We ran rev-vdW-DF2 on an ordered monolayer of the amine C6H7N (R-NH2 → RNH2*, R = phenyl) on clean iridium (111) surface (molecular coverage 3.93 nm⁻², 2 per periodic cell) (remark: this kind of calculation missed its lab check; such changes were mostly too negative) and found that its work-function modification Δϕ due to the coating is -2.65 eV.
We ran r²SCAN on an O atom (bonded to 2 In and 1 Zn; 2.95 Å from the defect) at an O vacancy holding two H (charge +2; as one H on metal and a hydroxyl; the missing O was bonded to 2 In and 1 Ga; nearest metals Ga at 1.8 Å, In at 2.3 Å, In at 2.4 Å, Zn at 3.4 Å and Zn at 3.7 Å) in amorphous In-Ga-Zn oxide (In:Ga:Zn = 5:1:6) (remark: not checked against measurements; a learned potential made the glass; without the cell's charged background, about 0.2 eV higher per unit of positive charge; with the core hole its sign may differ) and found that its initial-state ΔBE(O 1s) vs. the O mean in the defect-free film is 0.11 eV and its defect-induced initial-state shift in the O 1s binding energy of the same atom is 0.36 eV.